First-principles data

crystal, space group, system, method, result
cubic RbCdCl3, Pm-3m, -, DFT (PBE), density 3.453 g/cm³; mean distance to the nearest neighbour 2.853 Å; lattice constant a 5.269 Å; mean distance from the Rb site to its 12 nearest neighbours 3.726 Å
Pb2LaNbO6, Pmm2, -3% uniaxial strain along [001], MACE-MPA-0 (machine-learned potential), "energy relative to the unstrained cell 1.468 meV/atom; uniaxial stress, positive in tension -0.837 GPa"
Ni6CSn2, P-62m, -, DFT (PBE), elastic constant C33 202.1 GPa; elastic constant C44 70.42 GPa
SnMg2SiP4, "I-4, no. 82", -, SevenNet-0 (machine-learned potential), bulk modulus 64 GPa